Calculated properties

ZB InP, point defect Cd_{In}, at the chemical potential limit most favorable to the defect
functional: r2SCAN+rVV10 with HSE06 band edges
formation energy with Fermi level at valence band top (charge 0): 1.09 eV
formation energy with Fermi level at valence band top (charge -1): 1.13 eV

monoclinic AgInTeSe (space group Cc, no. 9), point defect In_{Ag}, at the chemical potential limit most favorable to the defect
functional: r2SCAN+rVV10 with HSE06 band edges
remark: further charges may be stable
formation energy with Fermi level at valence band top (charge +2): -0.30 eV
formation energy with Fermi level at valence band top (charge +1): 0.58 eV
formation energy with Fermi level at valence band top (charge 0): 1.46 eV

orthorhombic ZnSiAsP (space group I212121, no. 24), point defect P_{As}, at the chemical potential limit most favorable to the defect
functional: r2SCAN with HSE06 band edges
formation energy with Fermi level at valence band top (charge 0): -0.05 eV

orthorhombic Zn2GaO2N (space group Cmc21, no. 36), point defect Ni_{Zn}, in equilibrium with the host's decomposition products
functional: r2SCAN with HSE06 band edges
remark: further charges may be stable
formation energy with Fermi level at valence band top (charge +1): 1.56 eV
formation energy with Fermi level at valence band top (charge 0): 2.74 eV

BaHfN2 (space group P4/nmm), K on Ba's site, in the growth that favours it most
functional: r2SCAN with HSE06 band edges
formation energy with Fermi level at valence band top (charge 0): 2.11 eV
formation energy with Fermi level at valence band top (charge -1): 2.13 eV

orthorhombic Ga5As3S3 (space group Pmm2, no. 25), point defect V_{S}, 1b site (0, 0.5, 0.8), under growth conditions most favorable to the defect
functional: r2SCAN with HSE06 band edges
formation energy with Fermi level at valence band top (charge 0): 0.88 eV
formation energy with Fermi level at valence band top (charge -1): 2.32 eV
formation energy with Fermi level at valence band top (charge -2): 4.14 eV

orthorhombic Hf2N2S (space group Immm, no. 71), point defect V_{N}, at the chemical potential limit most favorable to the defect
functional: r2SCAN with HSE06 band edges
formation energy with Fermi level at valence band top (charge +3): -2.88 eV
formation energy with Fermi level at valence band top (charge +2): -1.98 eV
formation energy with Fermi level at valence band top (charge +1): -0.74 eV
formation energy with Fermi level at valence band top (charge 0): 2.00 eV
formation energy with Fermi level at valence band top (charge -1): 4.91 eV
formation energy with Fermi level at valence band top (charge -2): 7.97 eV

trigonal MgZnSeS (space group P3m1, no. 156), point defect Li_{Zn}, at the chemical potential limit most favorable to the defect
functional: r2SCAN with HSE06 band edges
formation energy with Fermi level at valence band top (charge +1): 0.64 eV
formation energy with Fermi level at valence band top (charge 0): 0.86 eV
formation energy with Fermi level at valence band top (charge -1): 1.43 eV

cubic ordered Mg0.75Zn0.25Se (space group P-43m, no. 215), point defect Se_{i}, at the chemical potential limit most favorable to the defect
functional: r2SCAN+rVV10 with HSE06 band edges
formation energy with Fermi level at valence band top (charge +4): 1.67 eV
formation energy with Fermi level at valence band top (charge +3): 1.13 eV
formation energy with Fermi level at valence band top (charge +2): 0.98 eV
formation energy with Fermi level at valence band top (charge +1): 1.05 eV
formation energy with Fermi level at valence band top (charge 0): 1.51 eV
formation energy with Fermi level at valence band top (charge -1): 4.49 eV

monoclinic Cs5BiMo4O16 (space group C2/c, no. 15), point defect N_{O}, Wyckoff position 8f (0.19, 0.37, 0.26), at the chemical potential limit most favorable to the defect
functional: r2SCAN with HSE06 band edges
formation energy with Fermi level at valence band top (charge +3): 0.51 eV
formation energy with Fermi level at valence band top (charge +2): 0.43 eV
formation energy with Fermi level at valence band top (charge 0): 3.34 eV
formation energy with Fermi level at valence band top (charge -1): 5.12 eV

tetragonal AgHg2AlSe4 (space group I-42m, no. 121), point defect V_{Al}, at the chemical potential limit most favorable to the defect
functional: r2SCAN+rVV10 with HSE06 band edges
formation energy with Fermi level at valence band top (charge +3): 0.71 eV
formation energy with Fermi level at valence band top (charge 0): 1.67 eV
formation energy with Fermi level at valence band top (charge -3): 4.05 eV

rutile GeO2, point defect As_{Ge}, at the chemical potential limit most favorable to the defect
functional: r2SCAN with HSE06 band edges
remark: further charges may be stable
formation energy with Fermi level at valence band top (charge +1): -1.99 eV
formation energy with Fermi level at valence band top (charge -1): 5.41 eV

pyrite-type MgTe2, point defect I_{Te}, at the chemical potential limit most favorable to the defect
functional: r2SCAN+rVV10 with HSE06 band edges
formation energy with Fermi level at valence band top (charge +1): 0.77 eV
formation energy with Fermi level at valence band top (charge 0): 1.25 eV
formation energy with Fermi level at valence band top (charge -1): 2.41 eV

monoclinic Cu2CdGeTe2Se2 (space group C2, no. 5), point defect N_{Se}, at the chemical potential limit most favorable to the defect
functional: r2SCAN+rVV10 with HSE06 band edges
formation energy with Fermi level at valence band top (charge 0): 2.84 eV
formation energy with Fermi level at valence band top (charge -1): 2.88 eV

orthorhombic LaV2O6(IO3) (space group Pbcm, no. 57), point defect O_{i}, in equilibrium with the host's decomposition products
functional: r2SCAN with HSE06 band edges
remark: further charges may be stable
formation energy with Fermi level at valence band top (charge -2): 6.61 eV

monoclinic BaP3 (space group C2/m, no. 12), point defect H_{i}, at the chemical potential limit most favorable to the defect
functional: r2SCAN+rVV10 with HSE06 band edges
formation energy with Fermi level at valence band top (charge +1): 0.41 eV
formation energy with Fermi level at valence band top (charge 0): 1.55 eV
formation energy with Fermi level at valence band top (charge -1): 3.00 eV